Calculated properties

Q: What does a mean-field microkinetic model on rev-vdW-DF2 (worse than guessing on published processes) give for the thermal ALD cycle TaCl5 → purge → Si3H8 → purge for TaSi2 on the Si-terminated (10-12) surface of TaSi2 (doses: 10 Pa for 2 s then 100 Pa for 10 s, with 5 s purges) (remark: this model missed its lab check; some by-products' volatility is assumed; saturation is unsure, as dense layers rebuild the surface; self-limited growth)?
A: The net Si atom uptake per ALD cycle at 300 °C is 2.5 atoms/nm² and the net Ta atom uptake per ALD cycle at 300 °C is 1.2 atoms/nm².

Q: What does a mean-field microkinetic model on r2SCAN+rVV10//rev-vdW-DF2 (worse than guessing on published processes) give for WSi2 thermal ALD with alternating WF6 and SiH3N(CH3)2 pulses, WF6 first, on Si-terminated tetragonal WSi2(112) (doses: 10 Pa for 2 s then 100 Pa for 10 s, with 5 s purges) (remark: this model missed its lab check; some by-products' volatility is assumed; saturation is unsure, as dense layers rebuild the surface; self-limited growth, with solid SiC favoured; the amount may depend on the film's assumed reach)?
A: The net Si atom uptake per ALD cycle at 400 °C is 34 atoms/nm² and the net W atom uptake per ALD cycle at 400 °C is 17 atoms/nm².

Task: estimate the a mean-field microkinetic model on RPBE//rev-vdW-DF2 (worse than guessing on published processes) result for thermal ALD of TiSi2 on Si-terminated C54-TiSi2(111) from Ti(N(CH3)2)2Cl2, then SiH4 (doses: 10 Pa for 2 s then 100 Pa for 10 s, with 5 s purges) (remark: this model missed its lab check; growth from the precursor alone may be false; the model has no sink for the precursor's carbon, so any that stays limits growth; some by-products' volatility is assumed; saturation is unsure, as dense layers rebuild the surface; no growth of TiSi2; that may be false, as this functional puts deposition too far uphill).
Answer: net Si atom uptake per ALD cycle at 100 °C 0.00 atoms/nm², net Ti atom uptake per ALD cycle at 100 °C 0.00 atoms/nm², net Si atom uptake per ALD cycle at 200 °C 0.00 atoms/nm², net Ti atom uptake per ALD cycle at 200 °C 0.00 atoms/nm², net Si atom uptake per ALD cycle at 300 °C 0.00 atoms/nm² and net Ti atom uptake per ALD cycle at 300 °C 0.00 atoms/nm²